DFT results

According to LDA, Al2NP (#156) (remark: without LO-TO splitting) has an ω_max(Γ) of 658 cm⁻¹.
At the r2SCAN level, Zr2WTiSi4 (#6) (uniaxial [100] strain of -1.6%) shows a theoretical E_g of 0.0 eV.
At the PBEsol level, AlB2-type ScB2 (uniaxial [1-100] strain of -1%) shows a softest optical mode frequency at q = 0 (negative if unstable) of 429.2 cm⁻¹.
At the revPBE level, Fe3Co2Mn (#123) (remark: doubtful: it includes the strain energy of another functional's geometry) shows an E_form of 0.0 eV/atom.
At the r2SCAN+D3(BJ)-ATM level, trigonal Te (P3121) (+2.4% biaxial strain in the (0001) plane, other dimensions held) shows a total energy per atom referenced to zero strain of 3.878 meV/atom and an average in-plane normal stress (+ tensile, − compressive) of 0.681 GPa.
According to MACE-MPA-0 (machine-learned potential), Ni9Pt2Co (P4/mmm) has a softest optical mode frequency at q = 0 (negative if unstable) of 83.63 cm⁻¹.
At the PBEsol level, Cd3SSe2 (#164) shows a K_0 of 75 GPa.
At the PBEsol level, Mn2Fe5Co (Amm2) shows an E_form of 0.1 eV/atom.
According to PBEsol, Cu2InAlO4 (P-3m1) has a theoretical E_g (direct) of 1.371 eV.
According to PBE+D3(BJ), Sn3GeO8 (P2/m) (remark: doubtful) has a hole effective mass m_h* harmonically averaged over directions of 5.621 mₑ.
According to PBEsol, WC (#216) has a DOS within ~0.2 eV of E_F of 0.478 states/eV per atom and a mean Fermi velocity ⟨v_F⟩ of 4.746 10⁵ m/s.
According to optB88-vdW, Pb3S2Se (#71) (+1.5% uniaxial deformation along [100], cell otherwise fixed) has a softest optical mode frequency at q = 0 (negative if unstable) of -38.54 cm⁻¹.